r2SCAN+rVV10 gives orthorhombic rubidium lead bromide (Cmcm, #63) a DOS-weighted average of E − E_VBM over occupied Br 4p states of -1.69 eV.